* P solute at the Σ5(210)[001] STGB in bcc W, substituting on the most compressed W site, one solute atom per 0.90 nm²: DFT-r2SCAN (remark: this method missed its lab check; may depend strongly on the coverage) segregation energy from a substitutional site in bulk W (negative if bound) -1.27 eV
* a-InGaZnO (In:Ga:Zn = 4:1:1), O atom (bonded to 2 In and 2 Zn; 3.24 Å from the defect) at interstitial H (charge +1; as a hydroxyl; nearest metals In at 2.6 Å, In at 2.7 Å, In at 2.7 Å, In at 3.0 Å and In at 3.1 Å): LAK on r2SCAN geometries (remark: such values missed their lab check; a learned potential made the glass) quadrupole coupling C_Q of ¹⁷O 2.07 MHz
* [Co(C₂H₄NO₂)₂(H₂O)₂]⁺ cation in water, octahedral, singlet, ligand bound by 2 amine N and 2 carboxyl O; ligand, in any protonation state: glycinate: ωB97M-V/SMD//B3LYP-D4 with no outer waters Wiberg bond order from Co to the ligand's carboxyl O 0.44, Wiberg bond order from Co to the ligand's amine N 0.40, Wiberg bond order from Co to water 0.27
* the gas-phase dissociative electron attachment e⁻ + TaCl4(OSiH3) → TaCl3(OSiH3) + Cl⁻: CCSD(T)//ωB97X-D3(BJ) (remark: not checked against measurements) thermochemical threshold energy at 0 K 0.33 eV
* SiHCl₃ on the Si-terminated tetragonal MoSi₂(112) surface at an initial Mo coverage of 19.4 atoms/nm², 1.24 nm² cell: rev-vdW-DF2 (remark: an adsorbed state may be short-lived; it may split as it lands) shortest bond from adsorbate Cl to surface Mo 2.54 Å, longest Cl-Si bond length within the adsorbate 2.13 Å, Si-H bond length within the adsorbate 1.49 Å
* zinc blende ZnTe, Sb_Zn defect, net spin 1 μB at charge +2 and 0 μB at charge +1: DFT-r2SCAN (remark: one charge would lose its carrier to a band) mass-weighted displacement ΔQ between the charge states (+2/+1) 2.23 amu^½ Å, largest displacement of an atom between the charge states (+2/+1) 0.08 Å
* fluorinated rutile SnO₂(110) slab with 9.3 surface F per nm², reaction SnH3* + F* + SiH4(g) → SnH4* + SiH3F(g) at a top Sn atom (originally bonded to 5 O and 1 F), 1.29 nm² cell: rev-vdW-DF2//r2SCAN+rVV10 (remark: not checked against measurements; a state may be metastable; sensitive to the slab's thickness; the last uptake includes an O atom's return to its site) reaction energy of the ligand's uptake -0.18 eV
* elementary step CH₂N* → HCN* + H* at the Al/Ru-terminated (110) surface of RuAl: harmonic transition-state theory on RPBE//rev-vdW-DF2 log10 of the forward rate constant in s⁻¹ (200 °C) 5.8, log10 of the forward rate constant in s⁻¹ (300 °C) 7.1, log10 of the forward rate constant in s⁻¹ (400 °C) 8.0, log10 of the backward rate constant in s⁻¹ (300 °C, per site at unit coverages) 3.9
* hydroxylated (0001) surface of wurtzite ZnO with 5.6 bridging OH groups per nm², intact adsorbed acetylacetone (enol), coverage 0.92 per nm²: r2SCAN on r2SCAN+rVV10 geometries (remark: the slab has an unscreened polarization field; at best metastable, as a reacted form is lower; a bond of the surface opens) shift of the vacuum level by the adsorbate (relative to the adsorbate-free surface) 0.94 eV
* h-boron nitride [P6₃/mmc], Be_B–Be_B, at the measured lattice, charge +1, spin 3/2, about C1 symmetry, nucleus: N with 2 B at 1.45 Å and 1 Be at 1.66 Å, 2.68 Å from the atom with the most spin: r2SCAN on HSE06 geometries quadrupole coupling eQVzz/h of ¹⁴N 3.11 MHz, net spin on the atom (in its Voronoi cell) 0.441 electrons
* clean Si(100)-p(2×2) buckled-dimer surface after addition of 1.7 HCl per nm², recoil ejection of SiCl from the surface, kick along the outward normal to the group SiCl as a whole, which has 3 Si-Si bonds to the surface and whose Si lies 1.94 Å below the highest atom, 1.18 nm² cell at 0 K, one trajectory after a recoil of 9.443 eV: r2SCAN molecular dynamics kinetic energy of the SiCl along the normal (at 124 fs) 0.57 eV, kinetic energy of the SiCl along the normal (at 168 fs) 0.35 eV
* Ca-Ti co-doped wurtzite AlN with 8.33% Ca and 8.33% Ti on the cation sites, (0001) film at +2% biaxial strain, one quasi-random Al40Ca4Ti4N48 cell, lowest unconstrained path found for polarization reversal in 48 formula units: HSE06 on r2SCAN+rVV10 geometries (remark: not checked against measurements) switching barrier 62.7 meV per formula unit